DFT results

1. BiFe$_{2}$Sb$_{3}$F$_{16}$ (Cm): DFT-HSE06 mean Bi–neighbor distance (8 nearest neighbors) 2.489 Å, mean Sb–neighbor distance (8 nearest neighbors) 2.482 Å
2. Bi$_{3}$SbV$_{4}$O$_{16}$ (P2): DFT-HSE06 mean Bi–neighbor distance (8 nearest neighbors) 2.485 Å, mean Sb–neighbor distance (8 nearest neighbors) 2.494 Å
3. Hf4Cu4Ge2Si2BiSb3 (Fmm2): DFT-r2SCAN mean Bi–neighbor distance (8 nearest neighbors) 2.840 Å